| formula | system | theory | remark | result |
|---|---|---|---|---|
| amorphous Ga-Zn mixed oxide with a molar Ga-to-Zn ratio of 5:1 | O atom (bonded to 3 Ga at 1.89 to 1.92 Å) (the lower in coupling of 2 such), undefected host, quenched structure no. 5 | LAK on r2SCAN geometries | such values missed their lab check; a learned potential made the glass | ¹⁷O quadrupolar coupling constant C_Q 4.24 MHz |
| amorphous In-Ga-Zn-O (In:Ga:Zn = 3:1:1) | O atom (bonded to 3 In and 1 Zn; 2.53 Å from the defect) at interstitial H (charge -1; as a hydroxyl; nearest metals Zn at 2.4 Å, In at 2.6 Å, Ga at 2.6 Å, In at 2.7 Å and In at 2.9 Å) | r²SCAN | such values missed their lab check; a learned potential made the glass; metals trap two of the electrons, and in HSE06 such forms are almost never as stable as charge +1; includes a lasting rearrangement of the glass | ¹⁷O quadrupolar coupling constant C_Q -2.24 MHz; quadrupolar asymmetry parameter η_Q 0.57 |
| amorphous In-Ga mixed oxide with a molar In-to-Ga ratio of 1:2 | O atom (bonded to 1 In and 2 Ga; 3.72 Å from the defect) at interstitial H (charge +1; as a hydroxyl; nearest metals Ga at 2.3 Å, In at 2.6 Å, In at 2.6 Å, Ga at 2.7 Å and Ga at 2.7 Å) | HSE06 on r2SCAN geometries | such values missed their lab check; a learned potential made the glass | ¹⁷O quadrupolar coupling constant C_Q 4.76 MHz |
| amorphous In-Ga-Zn-O (In:Ga:Zn = 2:3:1) | O atom (bonded to 1 In and 2 Ga at 1.84 to 2.08 Å), undefected host, quenched structure no. 7 | r2SCAN with semicore states | such values missed their lab check; a learned potential made the glass | ¹⁷O quadrupolar coupling constant C_Q 5.23 MHz |
| amorphous Ga-Zn oxide (Ga:Zn = 1:1) | O atom (bonded to 2 Ga and 1 Zn; 2.74 Å from the defect) at interstitial H (charge -1; as H on metal; nearest metals Zn at 1.6 Å, Zn at 2.0 Å, Zn at 3.2 Å, Ga at 3.2 Å and Zn at 3.5 Å) | LAK on r2SCAN geometries | such values missed their lab check; a learned potential made the glass; usually not the lowest form at this charge | ¹⁷O quadrupolar coupling constant C_Q 4.59 MHz |
| amorphous In-Zn mixed oxide with a molar In-to-Zn ratio of 2:1 | O atom (bonded to 3 In and 1 Zn at 1.94 to 2.21 Å), undefected host, quenched structure no. 6 | LAK on r2SCAN geometries | such values missed their lab check; a learned potential made the glass | ¹⁷O quadrupolar coupling constant C_Q -2.03 MHz |
| amorphous In-Ga-Zn oxide (In:Ga:Zn = 3:2:1) | O atom (bonded to 1 In and 2 Ga at 1.84 to 2.24 Å), defect-free, quenched sample 6 | r2SCAN with semicore states | such values missed their lab check; a learned potential made the glass | ¹⁷O quadrupolar coupling constant C_Q 5.06 MHz |
| amorphous In-Ga mixed oxide with a molar In-to-Ga ratio of 1:5 | O atom (bonded to 1 In and 2 Ga; 2.38 Å from the defect) at an O vacancy holding one H (charge -1; as H on metal; the missing O was bonded to 1 In and 2 Ga; nearest metals Ga at 1.7 Å, In at 1.8 Å, Ga at 2.2 Å, Ga at 3.2 Å and Ga at 3.3 Å) | HSE06 on r2SCAN geometries | such values missed their lab check; a learned potential made the glass; metals trap two of the electrons, and in HSE06 such forms are almost never as stable as charge +1 | ¹⁷O quadrupolar coupling constant C_Q 5.30 MHz |